DFT results

Calculations on a Cl atom (bonded to Cl, and to O of the surface) of intact adsorbed Cl2 on clean amorphous InGaZnO₄ surface (coverage 0.86 per nm²) with HSE06 ΔSCF on r²SCAN+rVV10 geometries (remark: its lab check passed, but had no case like this; one small patch, and a learned potential made the glass; partly dissociated, with a bond stretched by over 18%; at best metastable, as a reacted form is lower; less sure, as electrons probably drifted into a level that the hole pulls down) yield a Cl 2p3/2 binding energy (referenced to the vacuum level of the adsorbate-free surface, calibrated to one measured line) of 206.59 eV.